DFT results

- Cs2Rb3AuP2 (space group P6_3/mmc): r2SCAN+rVV10 n(Cs 5p) per atom summed over filled states 5.9, mean energy of the filled cesium 5p states measured from the valence band edge -10.17 eV, n(Rb 4p) per atom summed over filled states 6.0, mean energy of the filled rubidium 4p states measured from the valence band edge -12.73 eV, n(Au 5d) per atom summed over filled states 9.7, mean energy of the filled gold 5d states measured from the valence band edge -4.19 eV